First-principles data

compound	space group	case	functional	remark	result
organosilicate glass (SiCOH) with two methyl groups to three Si (modelled as Si27C18O45H54)	-	one NH3 molecule, at one cell's lowest site, centred 2.44 Å from the nearest atom of the undisturbed glass, closest contact H to H 2.39 Å, at rest	r2SCAN+rVV10	the glass is a bond-switching model	harmonic wavenumber of the guest with the glass held still (7th highest mode) 320 cm-1; harmonic wavenumber of the guest with the glass held still (8th highest mode) 230 cm-1; harmonic wavenumber of the guest with the glass held still (9th highest mode) 160 cm-1; harmonic wavenumber of the guest with the glass held still (10th highest mode) 130 cm-1; harmonic wavenumber of the guest with the glass held still (11th highest mode) 100 cm-1; harmonic wavenumber of the guest with the glass held still (12th highest mode) 70 cm-1
S-covered Ir(111) at a coverage of 11.8 S atoms/nm², starting from the clean surface	-	surface unit cell of 0.76 nm²	r2SCAN+rVV10	a rebuilt layer, which a real surface needn't reach	mean Bader charge (added S bonded to 3 Ir) -0.27 e; mean S-Ir bond length (added S bonded to 3 Ir) 2.321 Å
wurtzite GaN	P63mc	interstitial Zn, charge +2, no free-carrier scattering, 1e20 defects/cm³, averaged over directions	r2SCAN + T-matrix and Boltzmann transport	this method missed its lab check on dopants that give free carriers; the defect's scattering is probably a little low	lattice thermal conductivity at 300 K (with only the defect's force-constant change, as if it had no mass) 110 W/(m K)
Cu	Fm-3m	free-standing 1.86 nm thick (111) film, 9 atomic layers, with 9 F atoms/nm² adsorbed in an ordered layer on the top face, 300 K, current along [1-21]	PBEsol on rescaled r2SCAN geometries	not checked against measurements	ballistic conductance per width (Fermi level shifted by -0.2 eV) 23.8 G₀/nm; ballistic conductance per width (Fermi level shifted by -0.1 eV) 24.0 G₀/nm; ballistic conductance per width (Fermi level shifted by +0.1 eV) 22.7 G₀/nm; ballistic conductance per width (Fermi level shifted by +0.2 eV) 22.4 G₀/nm
gas-phase dissociative electron attachment e⁻ + InH(NMe2) → InH + NMe2⁻	-	-	CCSD(T)//ωB97X-D3(BJ)	not checked against measurements	thermochemical threshold energy at 0 K 0.59 eV
NaCl-type AlN with 4.17% Ca and 4.17% Zr substitution on the cation sublattice	-	zero external stress, random alloy modelled by one Al₄₄Ca₂Zr₂N₄₈ SQS	PBEsol	not checked against measurements	lattice constant a 4.116 Å
Al₃Zr (zirconium trialuminide)	I4/mmm, no. 139	off-center F on the Al site, 4c sublattice of Al, Strukturbericht D0_23	RPBE	not checked against measurements	formation energy relative to that of F's most stable site (extreme Al-rich limit, where a native defect costs no energy) 2.32 eV; formation energy relative to that of F's most stable site (extreme Zr-rich limit, where a native defect costs no energy) 0.20 eV; formation energy relative to that of F's most stable site (chemical potentials midway between their two extremes) 0.69 eV
perovskite cell of 8 SrTiO₃ units with 6 of its strontium atoms replaced by barium	-	one quasi-random cell, stress-free, space group Cm, pseudocubic axes a ≤ b ≤ c, single domain at 0 K and fixed strain	PBEsol	the same calculation in r2SCAN+rVV10 missed its lab check; functionals disagree over twofold along one direction; the cell is polar, so this may be a frozen ferroelectric's response; omits the quantum motion that keeps real SrTiO3 non-polar	mean static permittivity 77.6; static permittivity along a 86.0; static permittivity along b 73.4; static permittivity along c 73.4
gaseous NbCl5(OH2)⁻	-	doublet, anion of: aquapentachloroniobium	ωB97X-D3(BJ)	-	zero-point energy 0.857 eV
alpha-Al2O3	R-3c	interstitial N, charge 0, spin 1/2, about C1 symmetry, nucleus: Al with 6 O at 1.72 to 1.98 Å, 2.51 Å from the atom with the most spin	PBEsol on HSE06 geometries	-	quadrupole coupling eQVzz/h of ²⁷Al -15.4 MHz; net spin on the atom (in its Voronoi cell) 0.005 electrons
reaction Ru(EtCp)(dmpd)* → Ru(dmpd)* + (EtCp)* on Ru(0001) precovered with 0.6 dmpd per nm²	-	1.59 nm² cell, dmpd: 2,4-dimethylpentadienyl	rev-vdW-DF2	this method missed its lab check on clean surfaces' barriers; any barrier to entering the layer is left out; DFT didn't follow the whole path; the saddle is mainly another motion than the bond's breaking	energy of the transition state relative to the gas-phase reactant -0.04 eV
vapor-phase conversion of AlH(CH₃)₂ and Zn(C₂H₅)₂ into Al(C₂H₅)(CH₃)₂ and ZnH(C₂H₅) by exchange of ligands	-	-	ωB97X-D3(BJ)	-	Al-C distance (new bond in the first product) 1.96 Å; Al-C Mayer bond order (new bond in the first product) 1.01; Hirshfeld charge on the Al in the first product 0.58 e; Zn-H distance (new bond in the second product) 1.54 Å; Zn-H Mayer bond order (new bond in the second product) 0.94; Hirshfeld charge on the Zn in the second product 0.41 e